Crystal	Symmetry	Theory	Remark	Formation energy from the elements [eV/atom]
Li2Sn3PbCl10	P1	PBEsol	-	-1.25
Ti5Ga2N3	R-3m	PBEsol	-	-1.46
VRhNiZn	P4mm	SCAN+rVV10	doubtful: it includes the strain energy of another functional's geometry	-0.32
CaZnO2 (calcium zinc oxide)	P3121	r2SCAN	-	-2.33
Cs2Ag2CrTe4 (cesium silver chromium telluride)	C2/m	r2SCAN+rVV10	-	-0.62
MgPtPdGe	F-43m	PBEsol	-	-0.58
Y2Fe3Si (yttrium iron silicide)	P63/mmc	PBEsol	-	-0.35
AsS2	P21	PBEsol+D3(BJ)	doubtful: it includes the strain energy of another functional's geometry	-0.16
Zr5Se8 (zirconium selenide)	R-3m	PBEsol	-	-1.42
Ba2La2SbAs	Cmcm	r2SCAN	-	-1.08
Ta2V2Cr7WMo4	I-42m	vdW-DF-cx	doubtful: it includes the strain energy of another functional's geometry	0.03
La-Y-Ru-Pd compound LaYRuPd	F-43m	PBEsol	-	-0.45
Mg-Ga-Al compound MgGa6Al	P4/mmm	r2SCAN	-	0.05
Y2CuAgSe4	Pm	r2SCAN	-	-1.42
Co-Ag compound Co2Ag	P-3m1	HSE06	doubtful: it includes the strain energy of another functional's geometry	0.07
TiMo3Se2Te6	P3m1	TPSS	doubtful: it includes the strain energy of another functional's geometry	-0.45
Ti3TaNb3C7 (titanium tantalum niobium carbide)	R3m	PBEsol	-	-0.79
ordered Ge0.375Sn0.625	Fmm2	OFR2	doubtful: it includes the strain energy of another functional's geometry	0.05
CaMnNiP2	I-4m2	LDA	-	-0.94
BaAu2P4	Fddd	r2SCAN	-	-0.59
Co6Mg3Al2Si	Immm	SevenNet-l3i5 (machine-learned potential)	-	-0.30
Rh-Cu compound Rh8Cu	I4/mmm	PBEsol	-	0.06
Mo2WPt6Cu2Ni	Amm2	HSE06	-	-0.27
KRhTe2	P-3m1	LDA	doubtful: it includes the strain energy of another functional's geometry	-0.64